Computed values

With TASK, we obtain for Zn$_5$S$_2$SeTe$_2$ [#8] a conduction-band effective mass of 0.18 m0.

With DFT-r2SCAN, we obtain for Cd2Mg2SeTe3 [P3m1] a conduction-band effective mass of 0.15 m0.

Calculations on MgPbTi2O6 [Pmm2] with DFT-PBEsol (remark: doubtful) yield a conduction-band effective mass of 0.91 m0.

With DFT-PBEsol, we obtain for LiInS$_2$ (lithium thioindate) [#156] a conduction-band effective mass of 0.56 m0.

With DFT-r2SCAN, we obtain for Sc$_4$InGaN$_6$ [#10] (remark: doubtful) a conduction-band effective mass of 0.48 m0.

With DFT-r2SCAN, we obtain for KNa2VSe4 [I-42m] a conduction-band effective mass of 1.10 m0.

With DFT-HSE06, we obtain for BaHfAs2O8 [P-3] a conduction-band effective mass of 0.47 m0.

Calculations on BeMg3Te4 [I-42m] with MS-B86bl yield a conduction-band effective mass of 0.41 m0.